Calculated properties

* silicon (111) surface with one Si–H bond per top-layer atom, reaction Si-H* + ZrCl4 → Si-ZrCl3* + HCl (ligand exchange on a hydrogen-ended surface), 1.15 nm² supercell: RPBE//r²SCAN+rVV10 (remark: not checked against measurements) adsorption energy before reaction (negative if bound) 0.30 eV, reaction energy (from the separated reactants to the separated products) 1.88 eV, reaction energy (from the separated reactants to the adsorbed products, before desorption) 2.20 eV, desorption energy of the gaseous product -0.33 eV
* Hf_Mo–V_Te complex in free-standing monolayer 2H-MoTe₂: r²SCAN+rVV10 (remark: not checked against measurements) binding energy (positive if they attract) (between neutral defects) 0.28 eV